Calculated properties

compound & system & theory & remark & result \\
\hline
clean monoclinic HfO$_2$(001) slab & Si atom (in Cl3Si; bonded to 3 Cl, and to O of the surface) of reacted SiCl4 (split into Cl3Si (on Hf and O) and Cl (on Hf)), adsorbed at an areal density of 0.95/nm² & HSE06 ΔSCF on r2SCAN+rVV10 geometries & not checked against measurements; the surface is metastable, as it has a lower form; includes a rearrangement of the slab; other products may be lower & ΔE$_B$(Si 2p3/2) relative to Si bound to 4 Cl in SiCl$_4$(g) -1.07 eV \\
bare (10$\bar{1}$0) face of AlN & Si atom (in Cl2HSi; bonded to H and 2 Cl, and to N of the surface) of reacted SiHCl3 (split into Cl2HSi (on Al and N) and Cl (on Al)), adsorbed at an areal density of 1.08/nm² & HSE06 ΔSCF on r2SCAN+rVV10 geometries & not checked against measurements; other products may be lower & Si 2p3/2 binding energy shift vs. gaseous SiHCl$_3$ (reference Si bonded to H and 3 Cl) -1.98 eV \\
bare (110) face of In$_{0.5}$Ga$_{0.5}$As & Si atom (in Cl3Si; bonded to 3 Cl, and to As of the surface) of reacted SiCl4 (split into Cl3Si (on As) and Cl (on Ga)), adsorbed at an areal density of 0.69/nm² & r2SCAN ΔSCF on r2SCAN+rVV10 geometries & not checked against measurements; the alloy is an ordered stand-in; other products may be lower & ΔE$_B$(Si 2p3/2) relative to Si bound to 4 Cl in SiCl$_4$(g) -2.52 eV; Si 2p3/2 initial-state shift vs. Si bound to 4 Cl in SiCl$_4$(g) -0.30 eV; final-state relaxation contribution to the Si 2p3/2 chemical shift from silicon bonded to 4 chlorine atoms in the free SiCl$_4$ molecule -2.22 eV \\
bare Co(0001) & Si atom (bonded to H and 3 N) of intact adsorbed SiH(NMe2)3, coverage 1.19 per nm² & r2SCAN ΔSCF on r2SCAN+rVV10 geometries & not checked against measurements; at best metastable, as a reacted form is lower & core-level Si 2p3/2 binding-energy shift (relative to Si bonded to H and 3 N in gaseous SiH(NMe2)3, after adding the adsorbate-free surface's work function) 0.07 eV; initial-state part of the Si 2p3/2 shift (relative to Si bonded to H and 3 N in gaseous SiH(NMe2)3, after adding the adsorbate-free surface's work function) 2.18 eV; final-state (screening) part of the Si 2p3/2 shift (relative to Si bonded to H and 3 N in gaseous SiH(NMe2)3, after adding the adsorbate-free surface's work function) -2.11 eV \\
OH-terminated m-ZrO$_2$($\bar{1}$11) (4.5 bridging OH nm⁻²) & Si atom (bonded to 3 H and Si) of intact adsorbed Si2H6, adsorbed at an areal density of 0.75/nm² & HSE06 ΔSCF on r2SCAN+rVV10 geometries & not checked against measurements; a bond of the surface opens & Si 2p3/2 binding energy minus that of Si bonded to 3 H and Si in gaseous Si$_2$H$_6$ -2.34 eV \\
hydroxylated w-ZnO(0001) with a bridging OH coverage of 5.6 nm⁻² & Si atom (in H8NSi3; bonded to 2 H and N, and to O of the surface; Si-N 1.76 Å, Si-surface O 1.69 Å) of reacted trisilylamine (split into H8NSi3 (on O and Zn) and H (on Zn)), adsorbed at an areal density of 0.92/nm² & PBEsol ΔSCF on r2SCAN+rVV10 geometries & not checked against measurements; the slab has an unscreened polarization field; other products may be lower & ΔE$_B$(Si 2p3/2) relative to gaseous SiH$_3$(NSi$_2$H$_6$) (reference Si bound to 3 H and N) -2.25 eV \\
gaseous trisilane (Si3H8) & Si atom (bonded to 2 H and 2 Si), gas phase, single molecule & CCSD(T) with a fixed core hole on r2SCAN+rVV10 geometries & - & ΔE$_B$(Si 2p3/2) relative to Si bound to 4 H in SiH$_4$(g) -0.93 eV \\
chlorinated α-Al$_2$O$_3$(0001) surface holding 5.1 bridging OH and 5.1 terminal Cl per nm² & Si atom (in SiH3; bonded to 3 H, and to 3 O of the surface) of the adsorbed product of the step O-H* + SiH3(NiPr2) → O-SiH3* + HNiPr2, adsorbed at an areal density of 0.73/nm² & r2SCAN ΔSCF on r2SCAN+rVV10 geometries & not checked against measurements; the product may have lower forms & ΔE$_B$(Si 2p3/2) relative to gaseous SiH$_3$(NiPr$_2$) (reference Si bound to 3 H and N) 1.99 eV; ground-state (initial-state) contribution to the Si 2p3/2 CLS relative to Si bonded to 3 H and N in gas-phase SiH$_3$(NiPr$_2$) 3.32 eV; screening contribution to the Si 2p3/2 CLS relative to gas-phase SiH$_3$(NiPr$_2$) (Si bonded to 3 H and N) -1.33 eV \\
(0001) face of beta-Si$_3$N$_4$ bearing 6.0 NH$_2$ and 6.0 NH species per square nanometre & Si atom (in a molecule with no bond to the surface; bonded to 3 O and C) of intact adsorbed Si(nPr)(OMe)3, adsorbed at an areal density of 0.67/nm² & PBEsol ΔSCF on r2SCAN+rVV10 geometries & not checked against measurements & core-level Si 2p3/2 binding-energy shift (relative to Si bonded to 3 O and C in gaseous Si(nPr)(OMe)3) -0.52 eV \\
hydroxylated anatase TiO$_2$(001) at a terminal OH coverage of 4.7 nm⁻² & Si atom (bonded to N and 3 C) of intact adsorbed trimethyl(pyrrolidino)silane, adsorbed at an areal density of 0.78/nm² & PBEsol ΔSCF on r2SCAN+rVV10 geometries & not checked against measurements; the real surface's full reconstruction is left out; at best metastable, as a reacted form is lower & core-level Si 2p3/2 binding-energy shift (relative to Si bonded to N and 3 C in gaseous SiMe3(NC4H8)) 0.13 eV \\
bare Rh(111) & Si atom (bonded to O and 3 C) of intact adsorbed SiMe3(OH), coverage 1.01 per nm² & PBEsol ΔSCF on r2SCAN+rVV10 geometries & not checked against measurements; the hole is probably overscreened in this small cell & core-level Si 2p3/2 binding-energy shift (relative to Si bonded to O and 3 C in gaseous SiMe3(OH), after adding the adsorbate-free surface's work function) -0.25 eV \\
bare (100) face of TiN & Si atom (in C2H6ClSi; bonded to 2 C and Cl, and to Ti of the surface) of reacted SiMe2Cl2 (split into C2H6ClSi (on Ti) and Cl (on Ti)), adsorbed at an areal density of 0.86/nm² & r2SCAN ΔSCF on r2SCAN+rVV10 geometries & not checked against measurements; other products may be lower & core-level Si 2p3/2 binding-energy shift (relative to Si bonded to 2 C and 2 Cl in gaseous SiMe2Cl2, after adding the adsorbate-free surface's work function) -5.19 eV; initial-state part of the Si 2p3/2 shift (relative to Si bonded to 2 C and 2 Cl in gaseous SiMe2Cl2, after adding the adsorbate-free surface's work function) -2.74 eV; final-state (screening) part of the Si 2p3/2 shift (relative to Si bonded to 2 C and 2 Cl in gaseous SiMe2Cl2, after adding the adsorbate-free surface's work function) -2.45 eV \\
bare, distorted (100) surface of cubic TaN & Si atom (bonded to 3 H and N, and to N of the surface) of intact adsorbed trisilylamine, adsorbed at an areal density of 0.65/nm² & PBEsol ΔSCF on r2SCAN+rVV10 geometries & not checked against measurements; the thin slab distorts; the surface is metastable, as it has a lower form; the slab is probably too thin, so it may be 0.4 eV off; at best metastable, as a reacted form is lower; a bond of the surface opens & vacuum-referenced Si 2p3/2 BE shift (adsorbate-free substrate's work function added) from the gas-phase SiH$_3$(NSi$_2$H$_6$) value for Si with bonds to 3 H and N -1.86 eV \\
gaseous fluorotrimethylsilane (SiMe3F) & Si atom (bonded to F and 3 C), gas phase, single molecule & CCSD(T) with a fixed core hole on r2SCAN+rVV10 geometries & - & ΔE$_B$(Si 2p3/2) relative to Si bound to 4 H in SiH$_4$(g) -0.05 eV \\
bare GaN(10-10) & Si atom (in Cl3Si; bonded to 3 Cl, and to N of the surface) of reacted SiCl4 (split into Cl3Si (on Ga and N) and Cl (on Ga)), coverage 1.01 per nm² & HSE06 ΔSCF on r2SCAN+rVV10 geometries & not checked against measurements; other products may be lower & ΔE$_B$(Si 2p3/2) relative to Si bound to 4 Cl in SiCl$_4$(g) -1.96 eV \\
amorphous SiO2 with 4.1 OH per nm² & Si atom (in a molecule with no bond to the surface; bonded to 2 C and 2 Cl) of intact adsorbed SiMe2Cl2, coverage 0.69 per nm² & HSE06 ΔSCF on r2SCAN+rVV10 geometries & not checked against measurements; one small patch, and a learned potential made the glass; the surface is metastable, as it has a lower form & core-level Si 2p3/2 binding-energy shift (relative to Si bonded to 2 C and 2 Cl in gaseous SiMe2Cl2) -0.34 eV \\
H-covered Ru(0001) (θ = 1 ML, fcc sites) & Si atom (bonded to 3 H, and to 3 Ru of the surface) of intact adsorbed SiH2, adsorbed at an areal density of 0.99/nm² & PBEsol ΔSCF on r2SCAN+rVV10 geometries & not checked against measurements; a bond of the surface opens & Si 2p3/2 BE shift from Si with 2 bonded H neighbors in SiH$_2$ vapor (WF of the adsorbate-free surface added) -3.74 eV \\
bare (010)-oriented β-Ga$_2$O$_3$ surface & Si atom (in C4H12N2Si; bonded to 2 N, and to 2 O of the surface) of reacted SiH(NMe2)3 (split into C4H12N2Si (on Ga and O), H (on Ga) and C2H6N (on Ga)), adsorbed at an areal density of 0.73/nm² & HSE06 ΔSCF on r2SCAN+rVV10 geometries & not checked against measurements; the surface is metastable, as it has a lower form; other products may be lower & shift in Si 2p3/2 binding energy relative to Si bonded to H and 3 N in SiH(NMe2)3 gas 1.93 eV \\